RPBE//r2SCAN+rVV10 predicts that the reaction AlMe3 → AlCH3* + CH3* + CH3* (in which further bonds part too; AlMe3 = trimethylaluminium) on clean Ru(0001) (1.01 nm² cell) (remark: not checked against measurements; other bonds change too) has a ΔE_rxn (separated reactants → adsorbed products, surface annealed) of -1.40 eV.
rev-vdW-DF2 gives the CH2CHCHCH2 + O → CH2CHCCH2 + OH reaction with all species adsorbed on Mo(110) (remark: not checked against measurements) a reaction energy for separately adsorbed reactants and products of 0.56 eV.